Computed values

Ba4OF6 (P42/nmc) by DFT-r2SCAN -> density of states effective mass for electrons 0.59 m_0, conduction band effective density of states N$_c$ at 300 K 1.1e+19 per cm³, energy separation between the two lowest conduction bands 0.65 eV, m$_h$ 37 m_0, m$_{dh}$* 34 m_0, valence band effective density of states N$_v$ at 300 K 5e+21 per cm³
LiAgPuS$_3$ (P2$_1$/m) by DFT-r2SCAN -> density of states effective mass for electrons 11 m_0, conduction band effective density of states N$_c$ at 300 K 9.6e+20 per cm³, separation between the lowest conduction band and the next one of the same spin 0.00 eV, m$_h$ 2.2 m_0, m$_{dh}$* 2.9 m_0, valence band effective density of states N$_v$ at 300 K 1.2e+20 per cm³
Ba3Fe2TeO9 (P63mc) by r2SCAN+U -> density of states effective mass for electrons 4.9 m_0, conduction band effective density of states N$_c$ at 300 K 2.7e+20 per cm³, separation between the lowest conduction band and the next one of the same spin 0.12 eV, m$_h$ 6.4 m_0, m$_{dh}$* 8.9 m_0, valence band effective density of states N$_v$ at 300 K 6.7e+20 per cm³
CaAl2O(BO3)2 (R32) by DFT-r2SCAN -> density of states effective mass for electrons 0.55 m_0, conduction band effective density of states N$_c$ at 300 K 1e+19 per cm³, energy separation between the two lowest conduction bands 1.87 eV, m$_h$ 7.6 m_0, m$_{dh}$* 21 m_0, valence band effective density of states N$_v$ at 300 K 2.4e+21 per cm³
NaAgMoO4 (Pnma) by DFT-r2SCAN -> density of states effective mass for electrons 0.89 m_0, conduction band effective density of states N$_c$ at 300 K 2.1e+19 per cm³, energy separation between the two lowest conduction bands 0.53 eV, m$_h$ 3.0 m_0, m$_{dh}$* 6.3 m_0, valence band effective density of states N$_v$ at 300 K 4e+20 per cm³
CsAgSiO$_3$ (C2/m) by DFT-r2SCAN -> density of states effective mass for electrons 0.78 m_0, conduction band effective density of states N$_c$ at 300 K 1.7e+19 per cm³, energy separation between the two lowest conduction bands 1.39 eV, m$_h$ 1.4 m_0, m$_{dh}$* 5.5 m_0, valence band effective density of states N$_v$ at 300 K 3.3e+20 per cm³
cubic gallium antimonide by r2SCAN+rVV10 -> density of states effective mass for electrons 0.033 m_0, conduction band effective density of states N$_c$ at 300 K 1.5e+17 per cm³, energy separation between the two lowest conduction bands 2.34 eV, m$_h$ 0.27 m_0, m$_{dh}$* 0.92 m_0, valence band effective density of states N$_v$ at 300 K 2.2e+19 per cm³; vs lab value: hole mass 0.06 m_e (smallest effective mass)
lithium uranate (Li$_2$UO$_4$) (Pnma) by DFT-r2SCAN -> density of states effective mass for electrons 40 m_0, conduction band effective density of states N$_c$ at 300 K 6.4e+21 per cm³, energy separation between the two lowest conduction bands 0.00 eV, m$_h$ 3.5 m_0, m$_{dh}$* 9.3 m_0, valence band effective density of states N$_v$ at 300 K 7.2e+20 per cm³
CdGe$_3$Br$_8$ (R$\bar{3}$m) by r2SCAN+rVV10 -> density of states effective mass for electrons 0.61 m_0, conduction band effective density of states N$_c$ at 300 K 1.2e+19 per cm³, energy separation between the two lowest conduction bands 0.45 eV, m$_h$ 2.1 m_0, m$_{dh}$* 8.4 m_0, valence band effective density of states N$_v$ at 300 K 6.1e+20 per cm³
Ba2TbInSe5 (Cmc21) by r2SCAN+rVV10 -> density of states effective mass for electrons 0.27 m_0, conduction band effective density of states N$_c$ at 300 K 3.6e+18 per cm³, energy separation between the two lowest conduction bands 0.49 eV, m$_h$ 0.99 m_0, m$_{dh}$* 1.2 m_0, valence band effective density of states N$_v$ at 300 K 3.4e+19 per cm³
RbLiNpCl$_5$ (C2/c) by r2SCAN+rVV10 -> density of states effective mass for electrons 26 m_0, conduction band effective density of states N$_c$ at 300 K 3.4e+21 per cm³, separation between the lowest conduction band and the next one of the same spin 0.00 eV, m$_{dh}$* 26 m_0, valence band effective density of states N$_v$ at 300 K 3.2e+21 per cm³, spacing between the uppermost valence band and the next one of like spin 0.00 eV
Sr$_3$H$_5$At (Cmcm) by DFT-r2SCAN -> density of states effective mass for electrons 0.93 m_0, conduction band effective density of states N$_c$ at 300 K 2.2e+19 per cm³, energy separation between the two lowest conduction bands 0.57 eV, m$_h$ 0.98 m_0, m$_{dh}$* 1.2 m_0, valence band effective density of states N$_v$ at 300 K 3.3e+19 per cm³